DFT results

According to HSE06, La on Hf's site next to a vacancy of O in HfZrO4 [Pc] (polar orthorhombic phase, Hf and Zr in alternate (001) planes, charge -2, spin 1/2, on the O site with 2 Hf and 1 Zr at a mean 2.11 Å, about C1 symmetry, nucleus: Zr with 7 O at 2.04 to 2.33 Å, 6.19 Å from the atom with the most spin) has a spin density integrated over the atom's Voronoi cell of 0.086 electrons, a PAW-sphere s spin population of the atom of 0.006 electrons, a Np↑ − Np↓ in the atom's PAW sphere of 0.001 electrons and an atomic d spin population ρd (PAW sphere) of 0.053 electrons. According to HSE06, Mo on a lattice site (Mo_C) in diamond (carbon) (charge -1, spin 1/2, about D2d symmetry, nucleus: Mo with 12 C at 1.86 to 2.59 Å, part of the defect and with the most spin) has a spin density integrated over the atom's Voronoi cell of 0.718 electrons, a PAW-sphere s spin population of the atom of 0.005 electrons, a Np↑ − Np↓ in the atom's PAW sphere of -0.004 electrons and an atomic d spin population ρd (PAW sphere) of 0.664 electrons. According to DD-PBE0 on HSE06 geometries, N on O's site next to Zr on Hf's site in monoclinic HfO2 [P21/c] (charge +2, spin 1/2, on the O site with 3 Hf at a mean 2.08 Å, about C1 symmetry, nucleus: Hf with 7 O at 2.06 to 2.28 Å, 3.09 Å from the atom with the most spin) has a spin density integrated over the atom's Voronoi cell of 0.006 electrons. At the HSE06 level, a substitutional Si impurity at the Al site neighboring a substitutional Zn impurity at the Al site (Si_Al–Zn_Al) in alpha-aluminum(III) oxide (charge +1, spin 1/2, about C1 symmetry, nucleus: Si with 6 O at 1.73 to 1.88 Å, part of the defect, 3.23 Å from the atom with the most spin) shows a spin density integrated over the atom's Voronoi cell of 0.000 electrons. At the HSE06 level, a substitutional Mg impurity at the In site neighboring a P vacancy (Mg_In–V_P) in zinc-blende indium monophosphide [#216] (charge +1, spin 1/2, about C3v symmetry, nucleus: P with 4 In at 2.55 to 2.56 Å, 6.31 Å from the atom with the most spin, mean of 6 alike) (remark: this charge is never the stable one) shows a spin density integrated over the atom's Voronoi cell of 0.004 electrons, a PAW-sphere s spin population of the atom of 0.001 electrons and a Np↑ − Np↓ in the atom's PAW sphere of 0.002 electrons. At the HSE06 level, a substitutional P impurity at the Si site neighboring a substitutional Sc impurity at the Si site (P_Si–Sc_Si) in 4H-carborundum (4H polytype, charge +1, spin 1/2, on the quasi-cubic site of Si and the quasi-cubic site of Si, about C1 symmetry, nucleus: Si with 4 C at 1.86 to 1.90 Å, 1.88 Å from the atom with the most spin) shows a spin density integrated over the atom's Voronoi cell of 0.004 electrons, a PAW-sphere s spin population of the atom of -0.003 electrons, a Np↑ − Np↓ in the atom's PAW sphere of -0.007 electrons and an atomic d spin population ρd (PAW sphere) of 0.010 electrons. According to PBEsol on HSE06 geometries, a substitutional Au impurity at the Al site (Au_Al) in wurtzite aluminium nitride (charge +1, spin 3/2, about C3v symmetry, nucleus: Al with 4 N at 1.87 to 1.89 Å, 3.17 Å from the atom with the most spin, mean of 6 alike) has a spin density integrated over the atom's Voronoi cell of 0.010 electrons. According to HSE06, Bi on Si's site next to a vacancy of Si in diamond cubic Si [Fd-3m] (charge +1, spin 1, about Cs symmetry, nucleus: Si with 4 Si at 2.36 to 2.37 Å, 3.83 Å from the atom with the most spin, mean of 2 alike) (remark: the ground state is unsure) has a spin density integrated over the atom's Voronoi cell of 0.033 electrons, a PAW-sphere s spin population of the atom of 0.003 electrons, a Np↑ − Np↓ in the atom's PAW sphere of 0.012 electrons and an atomic d spin population ρd (PAW sphere) of 0.001 electrons.